Formula	Symmetry	System	Functional	Remark	Result
wurtzite InN	P63mc	Ge on In's site	r²SCAN	-	distance from the Ge atom to its nearest neighbour, N (charge +1) 1.92 Å; displacement of the Ge atom from the lattice site (charge +1) 0.01 Å
orthorhombic silicon carbodiimide nitride (Si2CN4)	Aea2	Ge_Si defect	DD-RSH-CAM	this charge state isn't settled	distance from the Ge atom to its nearest neighbour, N (charge +1) 1.79 Å; displacement of the Ge atom from the lattice site (charge +1) 0.09 Å; distance from the Ge atom to its nearest neighbour, N (charge 0) 1.79 Å; displacement of the Ge atom from the lattice site (charge 0) 0.04 Å; distance from the Ge atom to its nearest neighbour, N (charge -2) 1.98 Å; displacement of the Ge atom from the lattice site (charge -2) 0.46 Å